r2SCAN+rVV10 run on TaMoTeF₁₅ (P3̄, No. 147) finished: modulus of elasticity in shear = 5 GPa, E-modulus = 12 GPa
DFT-r2SCAN run on Li₂Ba₂Mg₂Al₂GeSiN₈ (P1, No. 1) finished: modulus of elasticity in shear = 79 GPa, E-modulus = 192 GPa
DFT-r2SCAN run on Hf₄PbC₃Bi (P2/m, No. 10) finished: modulus of elasticity in shear = 34 GPa, E-modulus = 86 GPa
DFT-r2SCAN run on La4Si4O13 (P-1) finished: modulus of elasticity in shear = 45 GPa, E-modulus = 116 GPa
DFT-r2SCAN run on Ti8N7 (Fm-3m) finished: modulus of elasticity in shear = 151 GPa, E-modulus = 382 GPa
DFT-r2SCAN run on Ir₉Si₅ (P3̄m1, No. 164) finished: modulus of elasticity in shear = 84 GPa, E-modulus = 228 GPa
r2SCAN+rVV10 run on KIn(SH)₃ (R3̄, No. 148) finished: modulus of elasticity in shear = 6 GPa, E-modulus = 16 GPa
DFT-r2SCAN run on barium aluminum niobate (P6₃/mmc, No. 194) finished: modulus of elasticity in shear = 97 GPa, E-modulus = 240 GPa
DFT-r2SCAN run on CuBSeS (Pna2₁, No. 33) finished: modulus of elasticity in shear = 62 GPa, E-modulus = 157 GPa
DFT-r2SCAN run on Zr₅CSb₃ (Pnma, No. 62) finished: modulus of elasticity in shear = 40 GPa, E-modulus = 105 GPa
DFT-r2SCAN run on LuScAl (P4mm, No. 99) finished: modulus of elasticity in shear = 41 GPa, E-modulus = 102 GPa
DFT-r2SCAN run on Y₂Co₃Al₉ (Cmcm, No. 63) finished: modulus of elasticity in shear = 85 GPa, E-modulus = 206 GPa